Calculated properties

At the MACE-MPA-0 (machine-learned potential) level, HfTi3O8 in R-3m shows a formation enthalpy of -3.11 eV atom⁻¹.

According to PET-MAD-S 1.6 (machine-learned potential), Nb5Au in C2/m, #12 (remark: without LO-TO splitting) has a highest Γ-point phonon frequency of 213 cm-1.

At the BEEF-vdW level, ZrRuSi in Pnma, #62 shows a density of states N(E) averaged over approximately EF ± 0.4 eV of 0.569 states/eV per atom.

At the r2SCAN level, Ti2GeAs3 in P-4m2, #115 (lattice fixed to that of Hf2GeAs3) shows an average nearest-neighbor distance ⟨dNN⟩ of 2.729 Å and a mean bond length between the Ti site and its 9 nearest neighbours of 2.826 Å.

According to r2SCAN, ordered Mo0.5W0.5O3 in P4mm, #99 (biaxial ε∥ = -1%, (001) plane) has a unit cell dimension a of 5.244 Å, a density ρ of 5.588 g/cm3, an average nearest-neighbor distance ⟨dNN⟩ of 1.803 Å, a longest center-to-vertex distance in the Mo coordination polyhedron of 1.880 Å and a (001) out-of-plane strain of 1.186 %.

According to TASK, C4H10N4S2 in P-1, #2 (4 GPa) (remark: doubtful) has an orientationally averaged effective hole mass (harmonic average) of 2.232 m_e.

At the GAM level, ordered BeZnS0.5Te1.5 in R3m, #160 (remark: without LO-TO splitting) shows a highest Γ-point phonon frequency of 539 cm-1.

At the SOGGA level, Co3Rh3Pt2 in Pmm2, #25 shows a total magnetic moment per atom of 1.04 μB/atom.

At the HSEsol level, ordered Ba0.5Sr0.5Zn in R3m, #160 shows an average volume per atom of 36.6 Å3/atom.

At the r2SCAN level, ordered Si0.5Ge0.5 in Pmma, #51 shows an E − E(P4322 ordering) of -0.018 meV/atom.

At the HSE06 level, Ga7AlAs2Sb6 in R3m shows a calculated minimum vertical band gap of 0.160 eV.

According to PBEsol+SOC, InAl3Sb2As2 in R3m (-0.75% biaxial strain in the (0001) plane) has a calculated bandgap energy of 0.00 eV.